1. OH-terminated a-SiO2 with 4.1 HF/nm² adsorbed (rearranged structure), reaction HF(g) → HF(surface, split or whole), 1.45 nm² supercell: RPBE//r2SCAN+rVV10 (remark: not checked against measurements; a rebuilt layer, which a real surface needn't reach; one patch of a glass that a learned potential made) average reaction energy from zero to this coverage -0.70 eV, incremental reaction energy, averaged from 2.8 per nm² up to this coverage -0.95 eV
2. AlN(10-10), with one OH on each top Al and one H on each top N, after replacing 2.2 OH per nm² by F, reaction OH(surface) + 1/2 F2(g) → F(surface) + 1/2 O2(g) + 1/2 H2(g), 0.93 nm² supercell: rev-vdW-DF2//r2SCAN+rVV10 (remark: not checked against measurements; the starting surface has a lower form) average reaction energy from zero to this coverage -0.71 eV
3. OH-covered m-HfO2(001) with 7.6 nm⁻² bridge-bonded OH, after one-for-one F-for-OH exchange of 0.9 OH nm⁻², reaction OH(surface) + HF(g) → F(surface) + H2O(g), 1.05 nm² supercell: rev-vdW-DF2//r2SCAN+rVV10 (remark: not checked against measurements) average reaction energy from zero to this coverage -0.43 eV
4. HBr-treated amorphous InGaZnO4 (bare before treatment, 12.0 HBr/nm² adsorbed), reaction HBr(g) → HBr(surface, split or whole), 1.16 nm² supercell: r2SCAN+rVV10 (remark: not checked against measurements; a rebuilt layer, which a real surface needn't reach; one patch of a glass that a learned potential made) average reaction energy from zero to this coverage -1.62 eV, incremental reaction energy, averaged from 7.7 per nm² up to this coverage -1.17 eV
5. 4H-SiC(0001), with one H on each top Si atom, after adsorbing 2.0 HF per nm², reaction HF(g) → HF(surface, split or whole), 0.98 nm² supercell: RPBE//r2SCAN+rVV10 (remark: r2SCAN+rVV10 missed its lab check on metals; a rebuilt layer, which a real surface needn't reach; on the hexagonally stacked one of this polytype's two terraces) average reaction energy from zero to this coverage -0.58 eV, incremental reaction energy, averaged from 1.0 per nm² up to this coverage -1.45 eV
6. reconstructed hydroxylated hexagonal La2O3(0001) with OH groups after adsorption of 1.7 HF/nm², reaction HF(g) → HF(surface, split or whole), 1.20 nm² supercell: RPBE//r2SCAN+rVV10 (remark: not checked against measurements; a rebuilt layer, which a real surface needn't reach) average reaction energy from zero to this coverage -1.36 eV, incremental reaction energy, averaged from 0.8 per nm² up to this coverage -1.32 eV
7. O/Ge(100), coverage 0.8 O nm⁻², adsorbed on the clean p(2×2) buckled-dimer reconstruction, reaction O(g) → O(surface), 1.28 nm² supercell: r2SCAN+rVV10 (remark: this method missed its lab check on metals; a rebuilt layer, which a real surface needn't reach) average reaction energy from zero to this coverage -5.33 eV
8. Si0.5Ge0.5(100)-(2×1), each dimer atom carrying one H, after 2.4 HCl per nm² have adsorbed, reaction HCl(g) → HCl(surface, split or whole), 1.23 nm² supercell: (RPA+rSE)@PBEsol//r2SCAN+rVV10 (remark: r2SCAN+rVV10 missed its lab check on metals; a rebuilt layer, which a real surface needn't reach; one random arrangement of the alloy) average reaction energy from zero to this coverage -0.90 eV
9. initially bare amorphous Al2O3, after adsorbing 5.4 HCl per nm², reaction HCl(g) → HCl(surface, split or whole), 1.11 nm² cell: RPBE//r2SCAN+rVV10 (remark: not checked against measurements; a rebuilt layer, which a real surface needn't reach; one patch of a glass that a learned potential made) average reaction energy from zero to this coverage -0.97 eV, incremental reaction energy, averaged from 2.7 per nm² up to this coverage -0.47 eV
10. monolayer MoS2 with 8.6 O per nm² adsorbed, reaction 1/2 O2(g) → O(surface), 1.40 nm² supercell: RPBE//r2SCAN+rVV10 (remark: not checked against measurements; a rebuilt layer, which a real surface needn't reach) average reaction energy from zero to this coverage -0.91 eV, incremental reaction energy, averaged from 5.7 per nm² up to this coverage -1.22 eV
11. initially bare Cu(111), after adsorbing 6.1 O per nm², reaction O(g) → O(surface), 0.66 nm² cell: RPBE//r2SCAN+rVV10 (remark: r2SCAN+rVV10 missed its lab check) average reaction energy from zero to this coverage -3.97 eV
12. HF-modified α-MoO3(010) (5.4 molecules/nm² adsorbed on the bare surface), reaction HF(g) → HF(surface, split or whole), 1.29 nm² supercell: rev-vdW-DF2//r2SCAN+rVV10 (remark: not checked against measurements; a rebuilt layer, which a real surface needn't reach; the slab may be too thin) average reaction energy from zero to this coverage -0.44 eV, incremental reaction energy, averaged from 3.1 per nm² up to this coverage -0.54 eV
13. initially bare diamond(100), with symmetric dimers (2×1), after adsorbing 7.9 F per nm², reaction F(g) → F(surface), 1.01 nm² cell: RPBE//r2SCAN+rVV10 (remark: r2SCAN+rVV10 missed its lab check on metals; r2SCAN+rVV10's magnetism here may be an artefact) average reaction energy from zero to this coverage -4.46 eV
14. hydroxylated β-Ga2O3(010) surface (5.8 terminal OH nm⁻², 5.8 bridging OH nm⁻²) after substitution of F for 8.7 OH nm⁻², reaction OH(surface) + 1/2 F2(g) → F(surface) + 1/2 O2(g) + 1/2 H2(g), 1.37 nm² supercell: r2SCAN+rVV10 (remark: not checked against measurements; a rebuilt layer, which a real surface needn't reach) average reaction energy from zero to this coverage -0.60 eV
15. restructured pre-fluorinated monoclinic ZrO2(-111) carrying F, following adsorption of 4.5 HF molecules per nm², reaction HF(g) → HF(surface, split or whole), 1.33 nm² supercell: rev-vdW-DF2//r2SCAN+rVV10 (remark: not checked against measurements; a rebuilt layer, which a real surface needn't reach) average reaction energy from zero to this coverage -0.92 eV, incremental reaction energy, averaged from 3.0 per nm² up to this coverage -1.20 eV
16. initially unpassivated nickel (111) surface with sulfur adsorbed to an areal density of 1.6 atoms/nm², reaction S(g) → S(surface), 0.62 nm² supercell: rev-vdW-DF2//r2SCAN+rVV10 (remark: r2SCAN+rVV10 missed its lab check; its electronic state is in doubt) average reaction energy from zero to this coverage -5.27 eV
17. O-adsorbed TiN(100) (θ = 8.4 O/nm², initially adsorbate-free surface), reaction H2O(g) → O(surface) + H2(g), 0.71 nm² supercell: rev-vdW-DF2//r2SCAN+rVV10 (remark: not checked against measurements; a rebuilt layer, which a real surface needn't reach; the slab may be too thin) average reaction energy from zero to this coverage -0.71 eV
18. In2O3(111) (bixbyite, initially clean) + 6.8 H(ads) per nm², reaction H(g) → H(surface), 1.78 nm² supercell: HSE06//r2SCAN+rVV10 (remark: not checked against measurements; a rebuilt layer, which a real surface needn't reach; electrons probably enter the slab's conduction band, so it's sensitive to the cell and method; its electronic state is in doubt) average reaction energy from zero to this coverage -2.54 eV
19. initially bare GaN(10-10), after replacing 3.0 N per nm² by 3 Cl each, reaction N(surface) + 3/2 Cl2(g) → 3 Cl(surface) + 1/2 N2(g), 0.99 nm² cell: r2SCAN+rVV10 (remark: not checked against measurements; a rebuilt layer, which a real surface needn't reach) average reaction energy from zero to this coverage -5.76 eV
20. molybdenum (110) surface with a half-monolayer (2×1) oxygen overlayer in threefold hollow sites, after adsorption of 21.5 fluorine atoms per square nanometer, reaction HF(g) → F(surface) + 1/2 H2(g), 1.12 nm² supercell: rev-vdW-DF2//r2SCAN+rVV10 (remark: r2SCAN+rVV10 missed its lab check; a rebuilt layer, which a real surface needn't reach) average reaction energy from zero to this coverage -0.62 eV
21. Cl-terminated Si(111) (one Cl per top Si atom) with 7.8 Cl per nm² replaced by F, reaction Cl(surface) + 1/2 F2(g) → F(surface) + 1/2 Cl2(g), 1.15 nm² supercell: HSE06//r2SCAN+rVV10 (remark: r2SCAN+rVV10 missed its lab check on metals) average reaction energy from zero to this coverage -2.13 eV
22. hydroxylated anatase TiO2(001), with 4.7 terminal OH per nm², after replacing 4.7 OH per nm² by F, reaction OH(surface) + HF(g) → F(surface) + H2O(g), 1.28 nm² cell: HSE06//r2SCAN+rVV10 (remark: not checked against measurements) average reaction energy from zero to this coverage -0.36 eV, incremental reaction energy, averaged from 3.1 per nm² up to this coverage -0.24 eV
23. 0.25 ML O(hcp)-(2×2)/Ru(0001) + 23.8 F(ads) per nm², reaction F(g) → F(surface), 1.01 nm² supercell: RPBE//r2SCAN+rVV10 (remark: r2SCAN+rVV10 missed its lab check; a rebuilt layer, which a real surface needn't reach) average reaction energy from zero to this coverage -3.06 eV
24. initially bare NiSi(010), in the setting Pnma, whose b is the shortest axis, after adsorbing 7.1 Cl per nm², reaction HCl(g) → Cl(surface) + 1/2 H2(g), 1.13 nm² cell: rev-vdW-DF2//r2SCAN+rVV10 (remark: not checked against measurements; a rebuilt layer, which a real surface needn't reach; the starting surface has a lower form) average reaction energy from zero to this coverage -1.15 eV